{"formula": "Bi4PO4Cl", "sg": "C2/m", "xc": "SevenNet-l3i5 (machine-learned potential)", "shear modulus (Hill average) [GPa]": 23.57, "Young's modulus (Hill average) [GPa]": 60.19}
{"formula": "CaSn3Te4", "sg": "Pm-3m, No. 221", "xc": "LDA", "shear modulus (Hill average) [GPa]": 28.06, "Young's modulus (Hill average) [GPa]": 71.16, "Poisson's ratio (Hill average)": 0.268, "longitudinal speed of sound in a polycrystal [km/s]": 3.813, "transverse speed of sound in a polycrystal [km/s]": 2.147, "elastic Debye temperature [K]": 226.6}
{"formula": "CdZn4Se3Te2", "sg": "R3m", "xc": "PET-OMAD-S+D3(BJ) (machine-learned potential)", "shear modulus (Hill average) [GPa]": 20.92, "Young's modulus (Hill average) [GPa]": 55.95, "elastic constant C11 [GPa]": 87.69, "elastic constant C12 [GPa]": 41.41, "elastic constant C13 [GPa]": 37.78, "elastic constant C33 [GPa]": 108.4}
{"formula": "SnPb3Se4", "sg": "Pm-3m, No. 221", "xc": "PET-MAD-S 1.6 (machine-learned potential)", "shear modulus (Hill average) [GPa]": 22.76, "Young's modulus (Hill average) [GPa]": 58.94, "energy of mixing from PbSe and SnSe in the Fm-3m structure [meV/atom]": 3.495, "Poisson's ratio (Hill average)": 0.295, "longitudinal speed of sound in a polycrystal [km/s]": 3.221, "transverse speed of sound in a polycrystal [km/s]": 1.738}
{"formula": "Cu2ZrWO6", "sg": "R-3", "xc": "PBEsol", "shear modulus (Hill average) [GPa]": 50.44, "Young's modulus (Hill average) [GPa]": 140.6, "elastic constant C11 [GPa]": 337.7, "elastic constant C12 [GPa]": 205.1, "elastic constant C13 [GPa]": 171.4}
{"formula": "InAlBN3", "sg": "Cm, No. 8", "xc": "MACE-MPA-0 (machine-learned potential)", "shear modulus (Hill average) [GPa]": 58.18, "Young's modulus (Hill average) [GPa]": 153.9}
{"formula": "CoNi4Al5", "sg": "P4/m, No. 83", "xc": "MACE-MPA-0 (machine-learned potential)", "shear modulus (Hill average) [GPa]": 76.06, "Young's modulus (Hill average) [GPa]": 199.1, "elastic constant C11 [GPa]": 275.8, "elastic constant C12 [GPa]": 95.30, "elastic constant C13 [GPa]": 148.6, "elastic constant C33 [GPa]": 228.3}
{"formula": "ScAl2GaO6", "sg": "R3", "xc": "SevenNet-0+D3(BJ) (machine-learned potential)", "shear modulus (Hill average) [GPa]": 100.9, "Young's modulus (Hill average) [GPa]": 260.7, "elastic constant C11 [GPa]": 371.3, "elastic constant C12 [GPa]": 165.7, "elastic constant C13 [GPa]": 124.5, "elastic constant C33 [GPa]": 318.9}